DFT results

Zn<sub>2</sub>HgCd<sub>3</sub>Se<sub>6</sub> (space group P3m1) by Stillinger-Weber (force field) (remark: without LO-TO splitting) -> highest optical phonon frequency at Γ 314 1/cm
NbGaC<sub>2</sub> (space group P6<sub>3</sub>mc) by PBEsol (remark: without LO-TO splitting) -> highest optical phonon frequency at Γ 777 1/cm